Mo_Te^0 in MoTaSe2Te2 (No. 187) (calculated in a cell of 24 atoms) was studied in vdW-DF-C09, where its electronic density of states near the Fermi level (within about 0.4 eV) equals 0.328 states/eV per atom.
Within r²SCAN, Cd_Mg (11-fold site) in AuMg3 (No. 194) (-0.8% biaxial strain in the (0001) plane, 1/24 doping) is found to have an electronic density of states near the Fermi level (within about 0.4 eV) of 0.280 states/eV per atom.
Within PBE, a neutral Bi vacancy in Ga2SbBi (R3m) (28-atom cell) is found to have an electronic density of states near the Fermi level (within about 0.4 eV) of 0.229 states/eV per atom.
Within PBE, Au substituting for Rh in RuRhAl2 (P4/mmm) (25% Au) is found to have an electronic density of states near the Fermi level (within about 0.4 eV) of 0.218 states/eV per atom.
Within PBE, MoO3 (molybdic oxide) (No. 221) is found to have an electronic density of states near the Fermi level (within about 0.4 eV) of 0.197 states/eV per atom.
O_i^0 in Hf4C3N (No. 221) (calculated in a cell of 32 atoms) was studied in PBEsol, where its electronic density of states near the Fermi level (within about 0.4 eV) equals 0.177 states/eV per atom.
Within PBEsol, Al_Co in CoSi2 (cobalt disilicide) (No. 166) (-2.25% biaxial strain in the (111) plane, 1/8 doping) is found to have an electronic density of states near the Fermi level (within about 0.4 eV) of 0.264 states/eV per atom.
Within PBEsol, Sc_Ti in a sheet of TiSe2 (titanium(IV) selenide) (8.33% Sc-doped) is found to have an electronic density of states near the Fermi level (within about 0.4 eV) of 0.262 states/eV per atom.